- Al2TeS4 in C2/m, #12, +1.5% shear strain between [010] and [100]: LDA m_e* 0.38 m₀
- C6H10S2 in P21/c, #14, -1.5% biaxial strain in the (001) plane: rVV10 (remark: doubtful) m_e* 0.75 m₀
- W3S2Se4 in P3m1, #156, +1.5% uniaxial strain along [11-20], other dimensions held: GFN1-xTB (tight binding) (remark: doubtful: it relaxed to a cell whose proportions differ from the given one's by over 8%) m_e* 0.55 m₀
- CdBi2S4 in R-3m, #166: rSCAN m_e* 0.25 m₀
- LiAgCrO4 in I-4: mBJ m_e* 2.75 m₀
- Mg8TiSi3O16 in Pm, #6: SOGGA m_e* 0.64 m₀
- Ga3N2As in R32, #155: HSE12s m_e* 0.25 m₀
- NaBrF2 in R-3m, #166, at 10 GPa: r2SCAN m_e* 0.75 m₀
- Ag2SnCl6 in R-3, #148: rev-vdW-DF2 m_e* 0.53 m₀
- C2H6N10O2 in P-1, #2, -1% biaxial strain in the (001) plane: r2SCAN+D3(BJ) (remark: doubtful) m_e* 4.21 m₀
- Sr2NI in R-3m, #166: HSE06 m_e* 0.25 m₀
- CdZrF6 in Cmme: mBJ (remark: doubtful) m_e* 8.89 m₀